{"compound": "Ca2NBr", "space_group": "R-3m, #166", "method": "r2SCAN meta-GGA", "energy released upon reaction with solid Mg [eV per atom]": 0.00}
{"compound": "Th2CBr", "space_group": "P6_3/mmc, #194", "method": "r2SCAN meta-GGA", "remark": "the crystal is unstable", "energy released upon reaction with solid Mg [eV per atom]": 0.17}